First-principles data

TaTc in Pm3̄m, no. 221 by PBEsol, fully quasi-harmonic -> average linear CTE at 300 K from full quasi-harmonic PBEsol calculations 5.1 ppm/K
BaSrNb2O6 in P4/mmm by r2SCAN, for the best-conducting or the mean polarisation -> energy of the lowest-lying plasmon mode for the most conducting or the mean polarization 2.17 eV
LiMoO₃F in C2/m, no. 12 by HSE06 -> enthalpy of formation -2.3 eV per atom
Rb2SbClF4 in Cmcm by r2SCAN -> V/N 21 Å³/atom
PbI₂ in Pnma, no. 62 by HSE06 -> calculated minimum direct energy gap 3.05 eV [experiment: PbI2 (P-3m1): band gap 2.52 eV (bulk crystal)]
NaLi₄CuN₂ in Immm, no. 71 by r2SCAN -> E_compound − E_competing phases 34 meV atom⁻¹
MgPdP in F4̄3m, no. 216 by r2SCAN, for the best-conducting or the mean polarisation -> energy of the lowest-lying plasmon mode for the most conducting or the mean polarization 2.20 eV
Li₂CuAlSb₂ in P4̄m2, no. 115 by HSE06 -> total (electronic + ionic) dielectric constant 19